Cs3KCu2As2 [Pm] was studied in r²SCAN + SOC, where its valence-band spin splitting Δv equals 5 meV, its linear spin-splitting coefficient for holes equals 0.08 eV Å and its spin-orbit-induced spin splitting in the conduction band equals 0.00 meV.

La6IrGa2 [Amm2] was studied in r²SCAN, where its L* value equals 81, its CIE 1976 a* coordinate equals 0.00, its CIELAB b* equals 5 and its chroma C* equals 5.

La2Pd3ZnSi4 [P-4m2] was studied in r²SCAN, where its La 5d orbital occupancy per atom equals 2.3, its centre of gravity of the occupied La 5d states with respect to the Fermi energy equals -2.66 eV, its La 4f orbital occupancy per atom equals 0.2, its centre of gravity of the occupied La 4f states with respect to the Fermi energy equals -1.95 eV, its Pd 4d orbital occupancy per atom equals 9.2 and its centre of gravity of the occupied Pd 4d states with respect to the Fermi energy equals -4.06 eV.

Sc3Rh2Si4 [C2/m] was studied in r²SCAN, where its unscreened Drude plasma frequency ħω_p equals 2.95 eV, its minimum principal-axis bare plasma energy ħω_p,min equals 1.89 eV, its ħω of the lowest plasmon equals 17.96 eV, its solar absorptance αs (opaque) equals 46 %, its luminous transmittance of a 10 nm thick film equals 25 % and its energy width ΔE of the hyperbolic window equals 0.00 eV.

CdNiIO6 [P-31c] was studied in r²SCAN, where its calculated Eg equals 0.68 eV.

Y3RhTe [P21/m] was studied in r²SCAN+rVV10, where its unscreened Drude plasma frequency ħω_p equals 2.26 eV, its minimum principal-axis bare plasma energy ħω_p,min equals 1.86 eV, its ħω of the lowest plasmon equals 13.46 eV, its solar absorptance αs (opaque) equals 54 %, its luminous transmittance of a 10 nm thick film equals 44 % and its energy width ΔE of the hyperbolic window equals 0.00 eV.

LaMgMnSnO6 [Pc] was studied in r²SCAN+U, where its splitting between the top valence band and the next same-spin band equals 0.79 eV.

Within r²SCAN, ZnZr6N3 [P21/m] is found to have a zz component of the Zn electric-field-gradient tensor in its principal axis system of 5.71 ×10²¹ V/m², a Zn-site field-gradient asymmetry parameter of 0.45, a Zn quadrupolar coupling magnitude of 16.8 MHz and a highest Zn NQR frequency of 4.88 MHz.

Na2Mn3O7 [P-1] was studied in r²SCAN+U, where its effective mass of electrons equals 2.30 mₑ.

Within r²SCAN, RbK2(CO3)2 [R-3m] is found to have a Rb 4p orbital occupancy per atom of 6.0, a centre of gravity of the occupied Rb 4p states with respect to the Fermi energy of -9.38 eV, a K 3p orbital occupancy per atom of 6.0, a centre of gravity of the occupied K 3p states with respect to the Fermi energy of -12.17 eV, a C 2p orbital occupancy per atom of 1.3 and a centre of gravity of the occupied C 2p states with respect to the Fermi energy of -5.94 eV.

Within r²SCAN, Ca2Pd5Cu2Ag [P4/mbm] is found to have an imaginary dielectric function ε2 (interband only) at 3 eV of 11 and an imaginary dielectric function ε2 (interband only) at 5 eV of 4.9.

Within r²SCAN+rVV10, NaAg2RuBr8 [P2/m] is found to have an orbital-resolved DOS at EF for Ag 4d (eV⁻¹ per Ag atom) of 0.50, an orbital-resolved DOS at EF for Ru 4d (eV⁻¹ per Ru atom) of 1.33 and an orbital-resolved DOS at EF for Br 4p (eV⁻¹ per Br atom) of 0.40.

Within r²SCAN+rVV10, Sr4SbI5 [C2/m] is found to have a zz component of the Sb electric-field-gradient tensor in its principal axis system of 1.73 ×10²¹ V/m², a Sb-site field-gradient asymmetry parameter of 0.80, a Sb quadrupolar coupling magnitude of 22.7 MHz and a highest Sb NQR frequency of 6.20 MHz.

Within r²SCAN, SrZnSbF [P4/nmm] is found to have a zz component of the F electric-field-gradient tensor in its principal axis system of -0.48 ×10²¹ V/m² and a F-site field-gradient asymmetry parameter of 0.00.

Ba2AgZn [P4/mmm] was studied in r²SCAN, where its DOS at the Fermi level equals 0.96 per eV per atom.

Within HSE06, CaTiAs2 [R3m] is found to have a calculated Eg of 0.00 eV.

tetragonal CsSrCl3 was studied in r²SCAN+rVV10, where its hole effective mass in the ab plane equals 5.2 mₑ and its hole effective mass along c equals 2.7 mₑ.

MnPt9Sb2 [P4/mmm] was studied in r²SCAN, where its average Mn Bader charge equals 1.12 e, its average Pt Bader charge equals -0.36 e and its average Sb Bader charge equals 1.07 e.

Within r²SCAN, Ag4SiP8 [I41/a] is found to have a VB1–VB2 splitting of 0.01 eV.

Within r²SCAN, TaPd2Pt8 [C2/m] is found to have a ρλ figure of merit along the worst transport axis of 15.5 ×10⁻¹⁶ Ω m².

Ca5Cr3O12Cl [P63] was studied in r²SCAN+U shifted to the HSE06 gap, where its long-wavelength refractive index equals 1.90, its ion-clamped dielectric constant equals 3.62, its real refractive index (589 nm) equals 1.96, its long-wavelength Δn equals 0.009, its double refraction for 589 nm light equals 0.026 and its energy at which direct absorption first reaches 1 per micrometre equals 2.40 eV.

Within r²SCAN, ordered Ba0.5Sr0.5Cu2V2O8 [I-42d] is found to have an E_f of -2.20 eV/atom.

Sc3CuAu2In3 [P-62m] was studied in r²SCAN, where its E_f equals -0.68 eV/atom.

CrSi2 [Fddd] was studied in r²SCAN, where its energy above the ground-state hull equals 63 meV atom⁻¹, its cohesive energy of the solid equals 4.48 eV/atom and its crystal density equals 5.18 g cm⁻³. In the lab, CrSi2 (C40, P6222) shows a density of 4910 kg/m³, or 4.91 g/cm³.

GePO3F [P21/c] was studied in r²SCAN + SOC, where its r2SCAN-calculated gap including spin-orbit effects equals 4.59 eV.

Within r²SCAN, HfRhZnAl [F-43m] is found to have a DOS at the Fermi level of 0.33 per eV per atom.

Within r²SCAN+rVV10, La4CuTe3 [Cmmm] is found to have a La–Cu nearest-neighbor distance of 3.05 Å and a La–Te nearest-neighbor distance of 3.19 Å.

Within r²SCAN+rVV10, Na2CeInSe4 [P2/m] is found to have a ρλ figure of merit along the worst transport axis of 364 ×10⁻¹⁶ Ω m² and a current spin polarization of 0.0 %.

Within HSE06, LiPbUS4 [Imma] is found to have a calculated min. direct gap of 1.66 eV.

Mn3ZnGa2 [P4/mmm] was studied in r²SCAN, where its spectral reflectance R(λ) at 450 nm equals 49 %, its spectral reflectance R(λ) at 550 nm equals 50 %, its spectral reflectance R(λ) at 633 nm equals 51 % and its spectral reflectance R(λ) at 650 nm equals 51 %.

SiAsPo3 [R-3] was studied in r²SCAN+rVV10, where its ratio of absorption cross-section to particle volume for a small sphere suspended in water at wavelengths of 400 to 700 nm equals 9.8 μm²/μm³ and its ratio of absorption cross-section to particle volume for a small sphere suspended in water at wavelengths of 700 to 1350 nm equals 2.4 μm²/μm³.

Within r²SCAN+rVV10, C2H8I2N4S2 [C2/c] is found to have a S 3p orbital occupancy per atom of 4.2, a centroid of the occupied S 3p PDOS (E_VBM = 0) of -2.51 eV, an I 5p orbital occupancy per atom of 5.3 and a centroid of the occupied I 5p PDOS (E_VBM = 0) of -1.22 eV.